Calculated properties

1. amorphous SiO₂ surface with an OH density of 4.1 nm⁻², reaction O-[C4H12NSi]* + Mo(NtBu)2(NMe2)2 → O-Mo(NtBu)2(NMe2)* + [C4H12NSi]NMe2 (Mo(NtBu)2(NMe2)2 = bis(tert-butylimido)bis(dimethylamido)molybdenum) at a full inhibitor layer of bis(dimethylamino)dimethylsilane (bound by SiMe2(NMe2)2 + H* → SiC4H12N* + C2H7N; 2.1 per nm²), supercell area 1.45 nm², p_gas = 10 Pa: transition-state theory on r²SCAN+rVV10 (remark: not checked against measurements; from a constrained structure, not a true saddle; one patch of a glass that a learned potential made; the slab has a lower form; with estimated vibrations) log10 of the net rate per site in s⁻¹ at 150 °C, ignoring competing reactions -24.3, log10 of the net rate per site in s⁻¹ at 250 °C, ignoring competing reactions -21.2, log10 of the net rate per site in s⁻¹ at 350 °C, ignoring competing reactions -19.0